{"formula": "cubic TaWMoRu", "sg": "F-43m, #216", "xc": "DFT-PBEsol", "bulk modulus K [GPa]": 289}
{"formula": "tetragonal HfAs2", "sg": "P4/nmm, #129", "xc": "DFT-PBEsol", "bulk modulus K [GPa]": 125}
{"formula": "cubic LuZr3N4", "sg": "Pm-3m, #221", "xc": "DFT-PBEsol", "bulk modulus K [GPa]": 251}
{"formula": "tetragonal Zr2AgAl2", "sg": "P4/mbm, #127", "xc": "PET-OMat-S (machine-learned potential)", "bulk modulus K [GPa]": 100}
{"formula": "monoclinic AuAlS2", "sg": "P2/c, #13", "xc": "N12", "bulk modulus K [GPa]": 86}
{"formula": "monoclinic Sc3In2N5", "sg": "C2/m, #12", "xc": "PET-MAD-S 1.6 (machine-learned potential)", "bulk modulus K [GPa]": 198}
{"formula": "Fr2Ag3Au3S4", "sg": "P-1", "xc": "DFT-PBEsol", "bulk modulus K [GPa]": 12}
{"formula": "SrAgI6", "sg": "P-1", "xc": "DFT-PBEsol", "bulk modulus K [GPa]": 9}
{"formula": "Y4AgAl3", "sg": "Pmmm", "xc": "DFT-PBEsol", "bulk modulus K [GPa]": 69}
{"formula": "cubic ZrNi4Ga", "sg": "F-43m, #216", "xc": "PET-OMat-S (machine-learned potential)", "bulk modulus K [GPa]": 162}
{"formula": "tetragonal Ca4BiS2Br", "sg": "I4/mmm, #139", "xc": "BEEF-vdW", "bulk modulus K [GPa]": 39}
{"formula": "cubic BaCaAuAg", "sg": "F-43m, #216", "xc": "DFT-PBEsol", "bulk modulus K [GPa]": 40}
{"formula": "tetragonal Al4RhNi", "sg": "I422, #97", "xc": "DFT-PBEsol", "bulk modulus K [GPa]": 110}
{"formula": "tetragonal NaCa2SbO", "sg": "P4/mmm, #123", "xc": "DFT-PBEsol", "bulk modulus K [GPa]": 57}
{"formula": "trigonal ZrTaAlC", "sg": "P-3m1, #164", "xc": "PET-MAD-S 1.6 (machine-learned potential)", "bulk modulus K [GPa]": 144}
{"formula": "Cd5MgSTe5", "sg": "P3m1", "xc": "DFT-PBEsol", "bulk modulus K [GPa]": 42}
{"formula": "trigonal Na3IF2", "sg": "P-3m1, #164", "xc": "SOGGA11", "bulk modulus K [GPa]": 22}
{"formula": "orthorhombic CsAuZnTe2", "sg": "Cmme, #67", "xc": "DFT-PBEsol", "bulk modulus K [GPa]": 19}
{"formula": "MgB2SiN4", "sg": "I-42m", "xc": "MACE-MPA-0 (machine-learned potential)", "bulk modulus K [GPa]": 227}
{"formula": "tetragonal SrCaLa4In2N2", "sg": "I4/mmm, #139", "xc": "DFT-PBEsol", "bulk modulus K [GPa]": 64}
{"formula": "tetragonal CaAlLaAg", "sg": "P4mm, #99", "xc": "PET-OMat-S (machine-learned potential)", "bulk modulus K [GPa]": 41}
{"formula": "tetragonal TaNbCu3Ru3", "sg": "P4mm, #99", "xc": "DFT-PBEsol", "bulk modulus K [GPa]": 220}
{"formula": "monoclinic ZrS2Br2", "sg": "C2/m, #12", "xc": "BEEF-vdW", "bulk modulus K [GPa]": 17}
{"formula": "tetragonal Ni5Au", "sg": "P4/mmm, #123", "xc": "BEEF-vdW", "bulk modulus K [GPa]": 162}
{"formula": "cubic V6RhSi", "sg": "Pm-3, #200", "xc": "DFT-PBEsol", "bulk modulus K [GPa]": 222}
{"formula": "tetragonal HfNi3Zn4", "sg": "I4/mmm, #139", "xc": "MACE-MPA-0 (machine-learned potential)", "bulk modulus K [GPa]": 128}
{"formula": "hexagonal TaMoRu3Ag3", "sg": "P-6m2, #187", "xc": "PET-OMAD-S (machine-learned potential)", "bulk modulus K [GPa]": 245}
{"formula": "Hf2S4Br3Cl", "sg": "P1", "xc": "PET-MAD-S 1.6+D3(BJ) (machine-learned potential)", "bulk modulus K [GPa]": 23}
{"formula": "Ga4Te5S", "sg": "Cm", "xc": "DFT-PBEsol", "bulk modulus K [GPa]": 20}
{"formula": "tetragonal Zr2Sn", "sg": "I4/mmm, #139", "xc": "DFT-PBEsol", "bulk modulus K [GPa]": 111}
{"formula": "tetragonal CsRbLi2Te2", "sg": "P4mm, #99", "xc": "DFT-HSE06", "bulk modulus K [GPa]": 17}
{"formula": "tetragonal YRhNiB2C", "sg": "I-4m2, #119", "xc": "DFT-PBEsol", "bulk modulus K [GPa]": 214}